Computed values

Si/Ti-terminated Ti₅Si₃(0001) with one outermost Si atom replaced by Zn was studied in RPBE on rescaled rev-vdW-DF2 geometries (remark: the same calculation in rev-vdW-DF2 missed its lab check on pure metals), where its substitution energy E_sub (Zn on the Si site, elemental solid reference states) equals 1.51 eV and its impurity segregation energy, E(this site) − E(same site type 5.1 Å deep) equals -0.27 eV.

Within RPBE on rescaled rev-vdW-DF2 geometries, Ir_Ti defect at a depth of 1.3 Å in Si-terminated C49-TiSi₂(021) (a<c<b cell choice) (remark: the same calculation in rev-vdW-DF2 missed its lab check on pure metals; the real surface would probably be partly covered by its own adatoms) is found to have a substitution energy E_sub (Ir on the Ti site, elemental solid reference states) of 1.13 eV and an impurity segregation energy, E(this site) − E(same site type 4.5 Å deep) of -0.90 eV.

Within RPBE on rescaled rev-vdW-DF2 geometries, Pd in place of one Si atom 5.0 Å below the Ni/Si-terminated NiSi(010) surface (axes b < a < c) (remark: the same calculation in rev-vdW-DF2 missed its lab check on pure metals) is found to have a substitution energy E_sub (Pd on the Si site, elemental solid reference states) of 1.35 eV.

Within rev-vdW-DF2, the Ge_Si defect 5.0 Å beneath the Si/Ti-terminated (210) surface of TiSi (lattice constants b < c < a) (remark: this method missed its lab check on pure metals) is found to have a substitution energy E_sub (Ge on the Si site, elemental solid reference states) of 0.37 eV.

Zr_Mo in MoSi₂(10-11) (hexagonal, Si termination, site depth 4.6 Å) was studied in RPBE on rescaled rev-vdW-DF2 geometries (remark: the same calculation in rev-vdW-DF2 missed its lab check on pure metals), where its substitution energy E_sub (Zr on the Mo site, elemental solid reference states) equals 0.24 eV.

Within RPBE on r2SCAN geometries, Au on Ni's site in amorphous Ni50Ta50 (mean over sites) (remark: not checked against measurements; a learned potential made the glass; only 2 sites gave a value) is found to have an E_sub (vs. bulk Au and bulk Ni) of 0.79 eV.

Within rev-vdW-DF2, one Nb dopant at a first-layer Ru lattice site of the Ru(0001) slab (remark: this method missed its lab check on pure metals) is found to have a substitution energy E_sub (Nb on the Ru site, elemental solid reference states) of -0.94 eV and an impurity segregation energy, E(this site) − E(same site type 4.2 Å deep) of -0.45 eV.

Within r2SCAN+rVV10 on rescaled rev-vdW-DF2 geometries, one magnesium atom incorporated on the silicon sublattice of ScSi at 5.4 Å below the scandium-terminated (010) face (c < a < b setting) (remark: the same calculation in rev-vdW-DF2 missed its lab check on pure metals) is found to have a substitution energy E_sub (Mg on the Si site, elemental solid reference states) of 2.48 eV.

Within rev-vdW-DF2, the Ta_Co defect 1.9 Å beneath the Co/Si-terminated (110) surface of CoSi₂ (Ta shifts off the site during geometry optimization) (remark: this method missed its lab check on pure metals; metastable, as the impurity lies lower away from the site) is found to have a reaction energy for substituting Ta for Co, consuming solid Ta and forming ferromagnetic solid Co of 1.86 eV.

Within rev-vdW-DF2, one scandium atom incorporated on the platinum sublattice of PtSi at 4.0 Å below the silicon-terminated (011) face (b < a < c setting) (remark: this method missed its lab check on pure metals) is found to have a substitution energy E_sub (Sc on the Pt site, elemental solid reference states) of 0.31 eV.

Within BEEF-vdW on rescaled rev-vdW-DF2 geometries, Sn substituting for one Ru atom at a depth of 2.1 Å in Al/Ru-terminated RuAl(110) (remark: the same calculation in rev-vdW-DF2 missed its lab check on pure metals) is found to have an E_f(Sn_Ru) with μ_Sn from solid α-Sn and μ_Ru from solid Ru of 1.01 eV and an impurity segregation energy, E(this site) − E(same site type 4.2 Å deep) of -0.47 eV.